DFT results

detailed balance with unit sticking on RPBE//rev-vdW-DF2 predicts that AlCpI2 adsorbed on Al/Rh-terminated RhAl(110) (remark: the same calculation in rev-vdW-DF2 missed its lab check on binding energies; some starts fell apart, so it may be short-lived) has a log10 of the desorption rate constant in s⁻¹ at 200 °C of 9.2, a log10 of the desorption rate constant in s⁻¹ at 300 °C of 10.9 and a log10 of the desorption rate constant in s⁻¹ at 400 °C of 12.1. detailed balance with unit sticking on r2SCAN+rVV10//rev-vdW-DF2 gives ring-closed CH(SiH$_{3}$)CHCHCHCH adsorbed on the silicon-terminated (10$\bar{1}$2) face of TaSi$_{2}$ (remark: the same calculation in rev-vdW-DF2 missed its lab check on binding energies; an adsorbed state has a lower form, perhaps behind a barrier; some starts fell apart, so it may be short-lived) a log10 of the desorption rate constant in s⁻¹ at 200 °C of 4.9, a log10 of the desorption rate constant in s⁻¹ at 300 °C of 7.3 and a log10 of the desorption rate constant in s⁻¹ at 400 °C of 8.9. detailed balance with unit sticking on r2SCAN+rVV10//rev-vdW-DF2 gives CH$_{2}$CCH$_{2}$ on the Al/Ir-terminated (110) surface of IrAl (remark: the same calculation in rev-vdW-DF2 missed its lab check on binding energies) a log10 of the desorption rate constant in s⁻¹ at 200 °C of -2.8, a log10 of the desorption rate constant in s⁻¹ at 300 °C of 0.7 and a log10 of the desorption rate constant in s⁻¹ at 400 °C of 3.2. detailed balance with unit sticking on optB88-vdW//rev-vdW-DF2 gives AlBr on the Al-terminated (110) surface of Al$_{3}$Ti (remark: the same calculation in rev-vdW-DF2 missed its lab check on binding energies) a log10 of the desorption rate constant in s⁻¹ at 200 °C of -4.9, a log10 of the desorption rate constant in s⁻¹ at 300 °C of -1.3 and a log10 of the desorption rate constant in s⁻¹ at 400 °C of 1.2. detailed balance with unit sticking on rev-vdW-DF2 predicts that WO2 adsorbed on W(110) (remark: this method missed its lab check on binding energies) has a log10 of the desorption rate constant in s⁻¹ at 200 °C of -49.6, a log10 of the desorption rate constant in s⁻¹ at 300 °C of -37.9 and a log10 of the desorption rate constant in s⁻¹ at 400 °C of -29.6. detailed balance with unit sticking on r2SCAN+rVV10//rev-vdW-DF2 gives CH$_{3}$CCH on the Al/Co-terminated (110) surface of CoAl (remark: the same calculation in rev-vdW-DF2 missed its lab check on binding energies; the slab's lower magnetic state isn't used) a log10 of the desorption rate constant in s⁻¹ at 200 °C of -17.2, a log10 of the desorption rate constant in s⁻¹ at 300 °C of -11.2 and a log10 of the desorption rate constant in s⁻¹ at 400 °C of -6.9. detailed balance with unit sticking on optB88-vdW//rev-vdW-DF2 gives SiH2Cl2 adsorbed on Si/Ti-terminated C54-TiSi2(131) (axes a < b < c) (remark: the same calculation in rev-vdW-DF2 missed its lab check on binding energies; some starts fell apart, so it may be short-lived) a log10 of the desorption rate constant in s⁻¹ at 200 °C of -0.2, a log10 of the desorption rate constant in s⁻¹ at 300 °C of 2.7 and a log10 of the desorption rate constant in s⁻¹ at 400 °C of 4.7. detailed balance with unit sticking on rev-vdW-DF2 gives HF adsorbed on Ru(0001) (remark: this method missed its lab check on binding energies) a log10 of the desorption rate constant in s⁻¹ at 200 °C of 11.9, a log10 of the desorption rate constant in s⁻¹ at 300 °C of 12.2 and a log10 of the desorption rate constant in s⁻¹ at 400 °C of 12.3.